First-principles data

We ran r2SCAN+rVV10 on the reaction Ge-Ge + H2 → Ge-H + H-Ge of one molecule with one Ge-Ge bond in GeSe (amorphous) (FS, typical 2.55 Å Ge–Ge bond with attacked Ge (2 Se, 2 Ge) and leaving Ge (3 Se, 1 Ge, angles to the bond 105°, 115°, 132°)) (remark: a learned potential made the glass) and found that its net atomic charge on the attacked Ge (Bader) is 0.81 e, its q_Bader(leaving Ge) is 1.08 e, its partial charge (Bader) on the attacking H of the molecule is -0.27 e and its Bader effective charge of the H atom that undergoes transfer is -0.27 e.

When the reaction Ge-Se + H2S → Ge-SH + H-Se of one molecule with one Ge-Se bond in GeSe2 (amorphous) (state: before adding the molecule, site: one bond picked for low ETS, r = 2.4 Å, attacked Ge coordination: 4 Se, leaving Se coordination: 2 Ge at 81° to the bond) is calculated with r2SCAN+rVV10 (remark: a learned potential made the glass), the net atomic charge on the attacked Ge (Bader) is 1.00 e and the q_Bader(leaving Se) is -0.53 e.